We ran DFT (LDA) on ordered W0.5Mo0.5O3 [P21/m] (P21/m configuration, 33% heteroatomic pairs) (remark: doubtful: it includes the strain energy of another functional's geometry) and found that its energy measured from that of the P21/m ordering with an unlike-pair fraction of 0% is -0.241 meV per atom.